Simulation summary

- Zn2(PO4)F in C2/c: r²SCAN pressure coefficient of the band gap dE_g/dP 35.3 meV/GPa, calculated change in band gap per unit volumetric strain -4.65 eV, calculated a_V (lowest direct gap) -5.15 eV, incompressibility K 132 GPa
- Pd2Cu2Zn3 in C2/m: r²SCAN Bader partial charge averaged over Pd sites -0.52 e, Bader partial charge averaged over Cu sites -0.02 e, Bader partial charge averaged over Zn sites 0.36 e
- Mg6Ir in Cmcm, 193Ir Mössbauer spectrum: r²SCAN chemical isomer shift of Ir relative to iridium metal 0.55 mm/s
- V2Ru3Zn in P4/mmm: r²SCAN Bader partial charge averaged over V sites 1.19 e, Bader partial charge averaged over Ru sites -0.87 e, Bader partial charge averaged over Zn sites 0.25 e
- K2CrF8 in C2/m: HSE calculated E_gap 2.28 eV
- La3Al2CrO9 in P-3m1: r2SCAN+U cell volume per atom 11.1 Å3/atom
- Nd6N3S4Br in Pnma: r²SCAN mean Bader basin volume V_Bader of Nd 19.2 Å3, mean Bader basin volume V_Bader of N 18.2 Å3, mean Bader basin volume V_Bader of S 28.5 Å3, mean Bader basin volume V_Bader of Br 32.5 Å3
- ZrAu2Al2 in P4/nmm: r²SCAN Zr 4d orbital occupancy per atom 3.0, Zr 4d-band center vs. E_F (occupied states) -1.79 eV, Au 5d orbital occupancy per atom 9.6, Au 5d-band center vs. E_F (occupied states) -5.80 eV, Al 3p orbital occupancy per atom 2.5, Al 3p-band center vs. E_F (occupied states) -3.66 eV
- Rb2Na(O2)4 in C2/m: r²SCAN theoretical density 2.83 g cm⁻³
- Ca3Mg7In4 in C2/m: r²SCAN closest Mg–In contact distance 2.89 Å, closest Ca–In contact distance 3.30 Å
- Ba2SnS5 in P21/c: r2SCAN with spin–orbit coupling energy separation of the spin-split valence bands 0.00 meV, spin-splitting parameter α of the valence band 0.00 eV Å, spin-orbit-induced spin splitting in the conduction band 0.00 meV, spin-splitting coefficient α for conduction electrons 0.00 eV Å
- Pd5TlSb in P4/mmm: HSE calculated SOC-corrected band gap 0.00 eV
- orthorhombic MnNiGe in Pnma: r²SCAN (remark: metallic, and in good metals electrons carry most of the heat) Pugh's ratio B/G 2.26, longitudinal sound velocity 4.92 km/s, transverse acoustic velocity 2.59 km/s, Debye velocity 2.90 km/s, θ_D 366 K, minimum lattice thermal conductivity κ_min 1.0 W/(m K)
- Mn2CoGaC in P4/mmm: r²SCAN width of the hyperbolic region 0.00 eV, average interband ε₂ between 800 and 2500 nm 29
- CdMn2Cl6 in P-31m: HSE calculated E_gap 4.75 eV
- K3AgMn2Cl9 in P-3m1: HSE calculated E_gap 0.00 eV